{"compound": "CaAu2GaAl", "space_group": "P4/nmm", "system": "(100) surface, 6.5 Å film", "method": "HSE06", "remark": "doubtful: it includes the strain energy of another functional's geometry", "surface energy [J/m2]": 0.9}
{"compound": "InP (indium phosphide)", "system": "Ru_In, substitution level 1/16", "method": "PBEsol+DMFT", "largest local d moment surviving at long times in the paramagnet [μ_B]": 0.327, "maximum instantaneous local moment of a d shell [μ_B]": 1.428}
{"compound": "Ca₂MgAu", "space_group": "P4/mmm", "method": "r2SCAN", "remark": "doubtful", "DOS within ~0.2 eV of EF [states/eV per atom]": 0.666}
{"compound": "RuCuZn₂", "space_group": "C2/m", "system": "Oᵢ⁰, simulation box of 36 atoms", "method": "PBEsol", "DOS within ~0.4 eV of EF [states/eV per atom]": 0.552}
{"compound": "Ta3C2N", "space_group": "Ama2", "method": "r2SCAN", "average distance from C to its 5 nearest neighbors [Å]": 2.179}
{"compound": "Sr3RuC4", "space_group": "C2/m", "system": "(010) surface, 7.5 Å film", "method": "r2SCAN", "DOS within ~0.2 eV of EF [states/eV per atom]": 0.476}
{"compound": "tetragonal scheelite bismuth vanadate", "system": "Hf_V, substitution level 1/4", "method": "r2SCAN", "unit-cell parameter c [Å]": 11.41, "average nearest-neighbor distance at the 4-coordinate dopant site [Å]": 2.010}
{"compound": "inverse Heusler Fe₂CoGe", "system": "Mg_Co, substitution level 1/8", "method": "PBEsol+DMFT", "largest local d moment surviving at long times in the paramagnet [μ_B]": 2.459, "maximum instantaneous local moment of a d shell [μ_B]": 2.683}